| formula | symmetry | method | Vzz(Ge) [×10²¹ V/m²] | quadrupole asymmetry parameter for germanium | Ge NQCC (absolute value) [MHz] | highest Ge NQR frequency [MHz] |
|---|---|---|---|---|---|---|
| tetragonal CaMnNiGe2 (calcium manganese nickel germanide) | I-4m2, tetragonal | r2SCAN meta-GGA | -8.69 | 0.58 | 41.2 | 6.67 |